Formula	Space group	Functional	Result
ZnY₃N	Pm-3m	DFT (r2SCAN)	weighted surface energy γ̄ (Wulff shape) 1.16 J m-2; surface area fraction of the dominant form on the equilibrium crystal shape 53 %; Wulff shape flatness 1; Wulff shape elongation 1; particle sphericity from the Wulff construction 0.92; formation energy of a 5 nm nanoparticle -0.720 eV atom⁻¹
zinc ultraphosphate	P-1	DFT (r2SCAN)	bulk modulus B 36 GPa